Computed values

DFT (PBEsol) predicts that the band of the bend of CH bonded to two C (the 6th highest in wavenumber of 7 such; one mode per cell) at the reacting site after the step O-H* + Hf(MeCp)2Me(OMe) → O-Hf(MeCp)2(OMe)* + CH4 on surface-hydroxylated α-Al₂O₃(0001) with bridge-bonded OH at an areal density of 15.3 nm⁻² (1.4 nm² cell) (remark: such values missed their lab check in r2SCAN+rVV10; the product may have lower forms) has a band position (harmonic approximation) of 786 1/cm. ωB97M-V//ωB97X-D3(BJ) predicts that loss of O⁻ from gaseous TeO(OH)⁻ to give Te(OH) (remark: not checked against measurements) has a ΔE of dissociation at 0 K of 3.91 eV. r²SCAN ΔSCF on r²SCAN+rVV10 geometries gives a surface O atom (bonded to 2 Hf, and to Hf of the adsorbate; 0.6 Å below the adsorbate-free surface's top heavy atom) beside the adsorbed product of the step O-H* + HfCl4 → O-HfCl3* + HCl on HfO₂(1̄11) (monoclinic, hydroxylated, 2.3 terminal OH nm⁻² + 2.3 bridging OH nm⁻²) (coverage 0.76 per nm²) (remark: its lab check passed, but had no case like this; the product may have lower forms) an O 1s core ionization energy (relative to the vacuum level of the surface with no adsorbate, calibrated using one experimental peak) of 535.06 eV, a binding energy offset of the oxygen 1s photoemission peak from the substrate's own peak of -0.14 eV, an O 1s XPS shift due to initial-state effects, measured from the substrate's own peak of -0.18 eV and a final-state contribution to the O 1s core-level shift relative to the substrate peak of 0.04 eV. DFT (r2SCAN) gives a Zn atom (bonded to 4 O at 1.92 to 2.10 Å) in gallium zinc oxide (amorphous, 2 Ga per 1 Zn) (defect-free, quenched sample 1) (remark: such values missed their lab check; a learned potential made the glass) a zinc-67 quadrupolar coupling C_Q of -25.2 MHz and an asymmetry parameter of the nuclear quadrupole interaction of 0.86. r²SCAN with HSE06 band edges predicts that an interstitial Na atom in hexagonal germanium dioxide (remark: a lower state may be missing; a further charge may be stable) has a maximum stable charge state, q_max of 1 e and a lower end of the stable charge-state range of 0.00 e. scalar-relativistic r²SCAN predicts that an isolated pair of neutral Ni and I atoms (lowest electronic state found, the interaction energy over the bare nuclei's repulsion) (remark: not checked against measurements) has a Coulomb screening function at an internuclear distance of 0.3 Å of 0.128, a Coulomb screening function at an internuclear distance of 0.35 Å of 0.100, a Coulomb screening function at an internuclear distance of 0.4 Å of 0.0804, a Coulomb screening function at an internuclear distance of 0.45 Å of 0.0645, a Coulomb screening function at an internuclear distance of 0.5 Å of 0.0510 and a Coulomb screening function at an internuclear distance of 0.6 Å of 0.0330. B2GP-PLYP-D3(BJ)//ωB97X-D3(BJ) predicts that the unimolecular decomposition of GaF(NH₂)(g) to Ga(NH₂)(g) and F(g) (remark: not checked against measurements) has a bond cleavage energy at 0 K of 3.51 eV. r²SCAN+rVV10//rev-vdW-DF2 gives CO on the Si-terminated (110) surface of Mo₃Si (remark: the same calculation in rev-vdW-DF2 missed its lab check) a ΔE_ads (negative for stable adsorption) of -1.72 eV and a formation energy relative to CH₄(g), H₂O(g) and H₂(g) of 1.35 eV. hybrid DFT (HSE06) predicts that Gd-doped tetragonal (P42/nmc) Hf₀.₂₅Zr₀.₇₅O₂ with Gd on 12.5% of cation sites and compensating vacancies on 3.12% of O sites (stress-free, one quasi-random Zr21Hf7Gd4O62 cell) (remark: not checked against measurements; the tetragonal cell is distorted, and is tetragonal only on average) has a min(apc, bpc, cpc) of 5.134 Å, a bpc (apc ≤ bpc ≤ cpc) of 5.137 Å and a max(apc, bpc, cpc) of 5.164 Å. transition-state theory on optB88-vdW//r²SCAN+rVV10 gives the reaction AsH3 → AsH2* + H* (with the H going to the surface's O, opening one of the surface's Si-O bonds) on dehydrated surface of amorphous SiO₂ bearing strained, exposed Si centers and 1.4 free OH groups per square nanometer (1.45 nm² cell, gas at 10 Pa) (remark: r2SCAN+rVV10 missed its lab check on sticking probabilities; one patch of a glass that a learned potential made; the slab has a lower form) an Arrhenius Ea of the reaction from the adsorbed state at 250 °C of 0.97 eV, a lg(k/s⁻¹) for the reaction starting from the adsorbed state, 250 °C of 3.0, a log10 of the rate constant of the reverse reaction in s⁻¹ at 250 °C of -4.5 and a log10 of the reactive uptake coefficient at 250 °C of -9.4. DFT (r2SCAN) gives an interstitial P atom in diamond (carbon) (remark: the guest may have taken a host atom's site; this charge state isn't settled) a Bader charge of the P atom in charge state +2 of 3.28 e. RPBE-D3//r²SCAN+rVV10 predicts that SiMe3Cl adsorbed on bare β-Si3N4(0001) (coverage 0.67 per nm², intact) (remark: not checked against measurements; the surface is metastable, as it has a lower form; at best metastable, as a reacted form is lower in r2SCAN+rVV10) has a binding energy to the surface (negative if bound) of -1.03 eV. DFT (r2SCAN) predicts that an O atom (bonded to 1 In, 1 Ga and 1 Zn; 2.82 Å from the defect) at an O vacancy (charge +2; the missing O was bonded to 1 In, 1 Ga and 1 Zn; nearest metals In at 2.5 Å, Zn at 2.7 Å, Ga at 2.8 Å, Zn at 3.0 Å and In at 3.1 Å) in low-density non-crystalline InGaZnO₄ (mass density 5.24 g/cm³) (remark: such values missed their lab check; a learned potential made the glass) has a C_Q(¹⁷O) of 5.39 MHz and an asymmetry parameter of the nuclear quadrupole interaction of 0.39. B3LYP-D4/C-PCM gives the Ge–H oxidation reaction of GeH(GeH₃)₂-H (a model cluster for germanium) with the ClO⁻ ion in aqueous solution (3 further explicit waters, etchant at 1 mol/L, one-step oxidation) (remark: this method missed its lab check; B3LYP-D4 and ωB97M-V disagree, so the saddle may be misplaced; ωB97M-V's barriers for Ge and SiGe are far above those from measured etch rates) a free-energy increase ΔG at 25 °C between the two states identified by ωB97M-V as setting the barrier of 92.0 kJ/mol. harmonic transition-state theory on optB88-vdW//rev-vdW-DF2 predicts that the reaction NH3* + O* → NH2* + OH* on Al-terminated θ-CuAl2(001) (remark: the same calculation in rev-vdW-DF2 missed its lab check on barriers) has a log10 of the forward rate constant in site⁻¹ s⁻¹ at 200 °C and unit coverages of 2.2, a log10 of the forward rate constant in site⁻¹ s⁻¹ at 300 °C and unit coverages of 4.0, a log10 of the forward rate constant in site⁻¹ s⁻¹ at 400 °C and unit coverages of 5.3 and a log10 of the reverse reaction rate per site in s⁻¹ at unit coverages and 300 °C of 7.5. PBEsol ΔSCF on r²SCAN geometries gives an O atom (bonded to 3 Al at 1.95 to 2.02 Å and 2 Mo at 2.41 to 2.50 Å; 2.7 Å from the defect's centre; 2.2 Å into the amorphous Al2O3 from the electrode's outer plane) at an O vacancy (1.2 Å outside the electrode's outer plane) in a stack of amorphous Al₂O₃ layer between (110)-oriented molybdenum electrodes with an additional 6.2 oxygen atoms per square nanometre (remark: atoms' shifts narrowly missed their lab check; one small model of the interface; the stack has a lower, rebuilt form) a defect-induced shift in the O 1s binding energy of the same atom of 0.09 eV, an O 1s initial-state shift referenced to the same atom without the defect of 0.58 eV and a contribution of final-state screening to the oxygen 1s XPS shift compared with the same atom without the defect of -0.49 eV. binary-encounter-Bethe (BEB) theory on Hartree-Fock orbitals with an ωB97M-V threshold predicts that gaseous SiMe(NEt2) (name: (diethylamido)(methyl)silicon) (remark: not checked against measurements) has a maximum total electron ionization cross section σ_max of 19.2 Å² and a peak position of the electron-impact ionization cross section of 71 eV. LAK on r²SCAN geometries predicts that an In atom (bonded to 4 O and 2 H; to 6 O without the defect; 2.07 Å from the defect) at an O vacancy holding two H (charge 0; as two H on metals; the missing O was bonded to 2 In and 2 Zn; nearest metals Zn at 2.0 Å, In at 2.1 Å, In at 2.2 Å, Zn at 2.5 Å and Zn at 3.4 Å) in a-In–Ga–Zn–O with cation ratio In:Ga:Zn = 2:1:1 (remark: such values missed their lab check, which had only other elements; a learned potential made the glass; the sign means little, as η is near 1) has a C_Q (e²qQ/h) of ¹¹⁵In of 291 MHz. HSE06-D3(BJ)//r²SCAN+rVV10 predicts that the etch step (*Si)SiF3 + F(g) → *Si• + SiF4(g) (F• breaking the last Si-Si back bond; once the site has reacted with 2 F2) on (2×1)-reconstructed Si(100) carrying one F on every dimer atom (1.18 nm² cell) (remark: this method missed its lab check on barriers; its electronic state is in doubt; no saddle was found; semilocal DFT tends to lower or remove radicals' barriers) has a maximum energy climb along the path through desorption, from any state to a later one of 0.40 eV. DFT (PBEsol) gives Nb segregated at the Σ5 (310)[001] symmetric tilt grain boundary in bcc Mo (one solute atom per 0.78 nm²) (remark: the same calculation in r2SCAN missed its lab check) a lowest segregation energy, referenced to a substitutional site in bulk Mo (negative values favour segregation) of -0.08 eV. optB88-vdW//rev-vdW-DF2 gives HCN adsorbed on Si-terminated ZrSi2(021) (axes c < a < b) (remark: the same calculation in rev-vdW-DF2 missed its lab check) a ΔE_ads (negative for stable adsorption) of -1.79 eV and a formation energy relative to CH₄(g), NH₃(g) and H₂(g) of 1.30 eV. CCSD(T)//ωB97X-D3(BJ) gives the gas-phase dissociative electron attachment e⁻ + SeMeCl → SeCl⁻ + CH3 (remark: not checked against measurements) a thermodynamic threshold energy at 0 K of 0.16 eV. transition-state theory on optB88-vdW//r²SCAN+rVV10 gives the reaction [C6H6N]* + HfCl4 → Cl* + [C6H6N]HfCl3 at a full inhibitor layer of aniline (bound by aniline + OH* → C6H6N* + H2O; 3.9 per nm²), less one molecule per cell, on OH-terminated amorphous Ta₂O₅ (4.7 OH nm⁻²) (1.27 nm² cell, gas at 10 Pa) (remark: not checked against measurements; in the adsorbed product the ligand only bridges to the surface; no saddle was found; one patch of a glass that a learned potential made; the product can fall back, so it assumes a further step that takes 1 s; the products lie above the transition state; the slab has a lower form; with estimated vibrations) a lg(r_net / s⁻¹) per site, competing pathways excluded, T = 150 °C of -2.8, a lg(r_net / s⁻¹) per site, competing pathways excluded, T = 250 °C of -2.4 and a lg(r_net / s⁻¹) per site, competing pathways excluded, T = 350 °C of -1.2. r²SCAN+rVV10 predicts that a freestanding (111)-oriented nonpolar Pbcn ZrO₂ thin film with a thickness of 5 cation layers (indexed on a 5.0 × 5.6 × 5.2 Å cell, with 4 H2O taken up on each face per 48 Å² cell) (remark: not checked against measurements) has a polymorph energy of the bulk from which the slab was cut, measured from the monoclinic (P21/c) bulk of 142.5 meV per cation.